{"formula": "TiNbI6", "sg": "C2/m", "xc": "r2SCAN+U+rVV10", "effective mass of electrons along the crystallographic b axis [m0]": 1.1, "electron effective mass along a [m0]": 2.4, "electron effective mass me* along the c direction [m0]": 48}
{"formula": "Tc(HF2)F4", "sg": "No. 2", "xc": "r2SCAN+rVV10", "electron effective mass me* along the c direction [m0]": 12}
{"formula": "Cs2Cu2NiF6", "sg": "No. 12", "xc": "r2SCAN+U", "effective mass of electrons along the crystallographic b axis [m0]": 0.56, "effective electron mass m*e (∥ [10−1]) [m0]": 0.70, "effective electron mass at 23° to the ab-plane normal [m0]": 0.87}
{"formula": "YBiSe3", "sg": "No. 160", "xc": "r2SCAN+rVV10", "ab-plane effective electron mass [m0]": 0.31, "electron effective mass me* along the c direction [m0]": 1.1}